Cu [Fm-3m], cleavage through a sheet of Os on Cu sites in the (111) plane, 4.52 Os per nm² or 1 per 4 primitive cells of the plane, neutral cell, cut between atomic planes 2.06 Å apart / PBEsol on rescaled r2SCAN geometries (remark: the same calculation in r2SCAN missed its lab check; may be of another magnetic state) / change in the relaxed work of separation per Os atom (its segregation energy from the crystal to the new surface, negative if it embrittles): 0.52 eV / relative change in the relaxed work of separation (from the pure crystal's): 11.4 %